Simulation summary

1. ordered Ni$_{2}$Sb$_{0.5}$As$_{0.5}$ [Imma]: r2SCAN ħω_p (intraband, unscreened) 3.84 eV, lowest of the three principal unscreened plasma energies 3.00 eV, lowest-energy plasmon 19.31 eV, localized surface plasmon resonance quality factor −ε$_{1}$/ε$_{2}$ at 633 nm 0.21, fraction of incident sunlight absorbed by an opaque specimen 41 %, luminous transmittance T$_{lum}$ for a 10 nm thin film 26 %
2. Y$_{3}$Rh$_{4}$P$_{4}$ [Immm]: r2SCAN ħω_p (intraband, unscreened) 2.79 eV, lowest of the three principal unscreened plasma energies 1.90 eV, lowest-energy plasmon 18.68 eV, fraction of incident sunlight absorbed by an opaque specimen 51 %, luminous transmittance T$_{lum}$ for a 10 nm thin film 26 %, bandwidth of hyperbolic dispersion 0.00 eV
3. C12H26Cl4N2O2Pt [P-1]: r2SCAN+rVV10 hole eff. mass (a direction) 2.0 mₑ
4. RbSnP [P6$_{3}$mc]: r2SCAN+rVV10 Bader partial charge averaged over Rb sites 0.72 e, Bader partial charge averaged over Sn sites 0.38 e, Bader partial charge averaged over P sites -1.11 e
5. KAcCoO$_{4}$ [P2$_{1}$/m]: r2SCAN+U electron DOS mass m$_{de}$ 20 mₑ, electron effective density of states (Nc) at 300 K 2.3e+21 cm^-3, energy distance to the next-lowest conduction band with the same spin orientation 0.00 eV, effective mass of holes 28 mₑ, hole DOS mass m$_{dh}$ 16 mₑ, effective DOS N$_{v}$ (T = 300 K) 1.7e+21 cm^-3
6. Nd2WO6 [P212121]: r2SCAN conduction-band effective mass 7.50 mₑ
7. MnSO$_{4}$ (manganous sulfate) [Cmcm]: r2SCAN+U formation enthalpy -1.8 eV per atom; vs lab value: formation enthalpy -1065.2 kJ/mol (orthorhombic)
8. YMg$_{7}$Zn$_{5}$ [Imm2]: r2SCAN reflectance at a wavelength of 450 nm 76 %, reflectance at a wavelength of 550 nm 76 %, reflectance at a wavelength of 633 nm 75 %, reflectance at a wavelength of 650 nm 75 %
9. Nb$_{2}$Cr$_{3}$Si [P6$_{3}$/mmc]: r2SCAN average Bader volume of Nb 14.5 Å3, average Bader volume of Cr 12.3 Å3, average Bader volume of Si 16.0 Å3
10. SrMg$_{3}$Ir [Pm$\bar{3}$m]: r2SCAN average Bader volume of Sr 24.0 Å3, average Bader volume of Mg 11.3 Å3, average Bader volume of Ir 71.7 Å3
11. ordered K$_{1.5}$Na$_{0.5}$TeO$_{4}$ [P$\bar{3}$m1]: r2SCAN+SOC magnitude of the valence-band spin splitting 0.00 meV, k-linear spin-splitting coefficient of the valence band 0.00 eV Å, conduction-electron spin splitting 0.00 meV, conduction-band spin-splitting constant α 0.00 eV Å
12. Fe$_{2}$Pd$_{7}$Pt$_{2}$ [P$\bar{1}$]: r2SCAN fractional change in magnetic moment per fractional change in volume 0.18, bulk modulus (K) 196 GPa
13. Nb$_{4}$SnC$_{2}$Bi [P$\bar{6}$m2]: r2SCAN formation enthalpy -0.4 eV per atom
14. CsGaO$_{2}$ [Pbca]: HSE06 calculated electronic band gap 5.0 eV
15. Zr$_{2}$RuRh [P4/mmm]: r2SCAN ħω_p (intraband, unscreened) 5.10 eV, lowest-energy plasmon 11.57 eV, localized surface plasmon resonance quality factor −ε$_{1}$/ε$_{2}$ at 633 nm 0.01, fraction of incident sunlight absorbed by an opaque specimen 43 %, luminous transmittance T$_{lum}$ for a 10 nm thin film 31 %, bandwidth of hyperbolic dispersion 0.00 eV
16. VFe$_{4}$Rh [F$\bar{4}$3m]: r2SCAN V magnetic moment -2.17 μB, Fe magnetic moment 2.72 μB, Rh magnetic moment 0.73 μB